Computed values

PET-MAD, on structures that it relaxed and DFT didn't gives the (010) Sn<sub>3</sub>Pd<sub>5</sub>Ba surface [Cmcm] (remark: on (010), next to Ba and Sn) a MLIP energy of adjacent coadsorbed H<sub>2</sub>O fragments (MLIP-relaxed structures) of -0.49 eV. PET-MAD, on structures that it relaxed and DFT didn't gives the (0001) HfLi<sub>2</sub>N<sub>2</sub> surface [P-3m1] (remark: on (0001), O next to Li, H to N) a MLIP energy of adjacent coadsorbed H<sub>2</sub>O fragments (MLIP-relaxed structures) of -1.72 eV.